Computed values

zinc-blende AlN, neutral nitrogen interstitial, 32-atom supercell; DFT-r2SCAN; total spin magnetic moment of the cell: 1 μB